DFT results

With r2SCAN meta-GGA, we obtain for a (10-11)-oriented surface of Pt4Fe [R-3m, rhombohedral] (4.7 Å thick) a surface energy of 1.8 J/m².
Calculations on the (11-20) surface of Cd2Zn3S3Se2 [R3m] (6.0 Å film) with HSE06 hybrid DFT yield a surface energy of 0.4 J/m².
Calculations on the (11-20) surface of La2ZnCrO6 [R-3] (11.1 Å film) with r2SCAN meta-GGA (remark: doubtful: the reference from which the result counts may be unsound) yield a surface energy of 0.9 J/m².
Calculations on a (10-10)-oriented surface of Ir5Cr [P-62m, hexagonal] (8.1 Å thick) with DFT (PBEsol) yield a surface energy of 3.7 J/m².
Calculations on a (010)-oriented surface of BaAs3 [P21/c, monoclinic] (7.8 Å thick) with r2SCAN meta-GGA yield a surface energy of 0.5 J/m².
Calculations on a (100)-oriented surface of Bi3La [I4/mmm, tetragonal] (7.1 Å thick) with DFT (PBEsol) yield a surface energy of 0.7 J/m².
Calculations on a (010)-oriented surface of Al4InAs3Sb2 [Cm, monoclinic] (8.4 Å thick) with SCAN (remark: doubtful: it includes the strain energy of another functional's geometry) yield a surface energy of 0.7 J/m².
Calculations on a (100)-oriented surface of AlGa2As3 [C2, monoclinic] (18.0 Å thick) with PET-OMAD-S+D3(BJ) (machine-learned potential) yield a surface energy of 1.0 J/m².
With MACE-MPA-0 (machine-learned potential), we obtain for a (11-20)-oriented surface of Sn2Pb2MgS5 [R3m, rhombohedral] (8.0 Å thick) a surface energy of 0.1 J/m².
With PET-OMat-S (machine-learned potential), we obtain for a (100)-oriented surface of Cu2Ni3Co [Pmn21, orthorhombic] (3.7 Å thick) a surface energy of 2.2 J/m².
Calculations on a (110)-oriented surface of Zr2Hf3CN4 [I4/mmm, tetragonal] (9.1 Å thick) with PET-OMAD-S (machine-learned potential) yield a surface energy of 1.5 J/m².
With r2SCAN meta-GGA, we obtain for a (100)-oriented surface of Ag3Pt [I4/mmm, tetragonal] (8.1 Å thick) a surface energy of 1.2 J/m².
Calculations on a (110)-oriented surface of Zn2AuPt3 [P4/mmm, tetragonal] (10.1 Å thick) with HSE06 hybrid DFT (remark: doubtful: it includes the strain energy of another functional's geometry) yield a surface energy of 1.5 J/m².
With HSE06 hybrid DFT, we obtain for the (110) surface of CoAsO4 [Imma] (6.0 Å film) a surface energy of 1.0 J/m².
With HSE06 hybrid DFT, we obtain for the (001) surface of Y2Ta2C3 [C2/m] (5.4 Å film) (remark: doubtful: it includes the strain energy of another functional's geometry) a surface energy of 2.1 J/m².
Calculations on a (11-20)-oriented surface of Zn2LaBaSi2 [P-3m1, trigonal] (6.4 Å thick) with MACE-MPA-0 (machine-learned potential) yield a surface energy of 0.9 J/m².
Calculations on the (010) surface of MgZn2O3 [Cc] (4.8 Å film) with r2SCAN meta-GGA yield a surface energy of 1.4 J/m².
Calculations on a (11-20)-oriented surface of VHfCr2N4 [R3m, rhombohedral] (7.6 Å thick) with r2SCAN meta-GGA (remark: doubtful) yield a surface energy of 2.3 J/m².
Calculations on a (100)-oriented surface of Ag2GeS2Te [Imm2, orthorhombic] (6.2 Å thick) with DFT (PBEsol) yield a surface energy of 0.3 J/m².
With r2SCAN meta-GGA, we obtain for the (100) surface of AgCd2GaS4 [I-42m] (14.4 Å film) a surface energy of 0.7 J/m².
Calculations on a (010)-oriented surface of OsLi3O4 [C2/m, monoclinic] (7.2 Å thick) with DFT (PBEsol) (remark: not the ground state) yield a surface energy of 1.1 J/m².
With BEEF-vdW, we obtain for a (100)-oriented surface of VZn2AcN4 [I-42m, tetragonal] (10.7 Å thick) (remark: doubtful: it includes the strain energy of another functional's geometry) a surface energy of 1.2 J/m².
Calculations on a (100)-oriented surface of β-CrRbCl3 (12.0 Å thick) with r²SCAN+rVV10 (remark: not the ground state) yield a surface energy of 0.2 J/m².
Calculations on a (001)-oriented surface of fcc RuH (11.9 Å thick) with HSE06 hybrid DFT (remark: doubtful: it includes the strain energy of another functional's geometry) yield a surface energy of 2.0 J/m².